First-principles data

compound  space group  system  method  result
trigonal GeSn₁₁  P31m  -  r²SCAN  lattice constant a 7.925 Å; lattice constant c 7.538 Å; density 5.583 g/cm³; mean distance to the nearest neighbour 2.763 Å; shortest distance from Ge to its first shell of neighbours 2.673 Å; longest distance from Ge to its first shell of neighbours 2.680 Å
cubic barium strontium scandium oxide (Ba₂SrScO₆)  Fm3̄m  at 6 gigapascals  r²SCAN  lattice constant a 8.586 Å; density 5.281 g/cm³; mean distance to the nearest neighbour 2.248 Å; shortest distance from Sc to its first shell of neighbours 2.018 Å; longest distance from Sc to its first shell of neighbours 2.018 Å; change in volume -6.737 %
tetragonal Ga₃AlAu₂Cu₂Ta₁₆  I422  at 1.5 gigapascals  r²SCAN  lattice constant a 8.933 Å; lattice constant c 10.15 Å; density 14.98 g/cm³; mean distance to the nearest neighbour 2.607 Å; shortest distance from Al to its first shell of neighbours 2.510 Å; longest distance from Al to its first shell of neighbours 2.690 Å
hexagonal Nb₂SiC  P6₃/mmc  -  r²SCAN  lattice constant a 3.227 Å; lattice constant c 12.33 Å; density 6.745 g/cm³; mean distance to the nearest neighbour 2.324 Å